When T′-La2CuO4 (space group No. 139) ((110) plane strained biaxially by +2%) is calculated with HSE06, the electronic DOS in a window of about ±0.2 eV centered on the Fermi energy is 0.085 states/eV per atom, the strain-induced change in total energy is 10.20 meV atom⁻¹ and the average in-plane stress (tensile positive) is 5.529 GPa.
When Nb2Ni3Co (space group No. 166) (10 GPa) is calculated with LDA, the electronic DOS in a window of about ±0.2 eV centered on the Fermi energy is 1.467 states/eV per atom.
When BaNiGe (space group No. 129) (same cell size and shape as CaNiGe) is calculated with PBEsol, the electronic DOS in a window of about ±0.2 eV centered on the Fermi energy is 0.820 states/eV per atom, the Drude plasma energy ħω_p averaged over directions is 4.111 eV, the in-plane Drude plasma frequency is 4.677 eV, the ρ × λ (directional average) is 11.16 10⁻¹⁶ Ω m², the ρλ figure of merit for basal-plane transport is 8.771 10⁻¹⁶ Ω m² and the ρλ figure of merit for c-axis transport is 24.46 10⁻¹⁶ Ω m².
We ran PBEsol on Hf4RhZn (space group No. 123) ((001) plane strained biaxially by +3%) and found that its electronic DOS in a window of about ±0.2 eV centered on the Fermi energy is 0.637 states/eV per atom, its strain-induced change in total energy is 18.74 meV atom⁻¹ and its average in-plane stress (tensile positive) is 5.423 GPa.
We ran vdW-DF-cx on L10 NbIr ((110) plane strained biaxially by -1.6%) and found that its electronic DOS in a window of about ±0.2 eV centered on the Fermi energy is 0.783 states/eV per atom, its average Fermi velocity is 6.253 10⁵ m/s, its strain-induced change in total energy is 8.785 meV atom⁻¹ and its average in-plane stress (tensile positive) is -5.403 GPa.
We ran HSE06 on LiTeF6 (space group Fm-3m) and found that its electronic DOS in a window of about ±0.2 eV centered on the Fermi energy is 0.381 states/eV per atom.
When AuSn (space group No. 187) (same cell size and shape as AuAl) is calculated with LAK, the electronic DOS in a window of about ±0.2 eV centered on the Fermi energy is 0.447 states/eV per atom.
We ran r²SCAN on NiTe (space group No. 166) and found that its electronic DOS in a window of about ±0.2 eV centered on the Fermi energy is 0.657 states/eV per atom and its average Fermi velocity is 5.179 10⁵ m/s.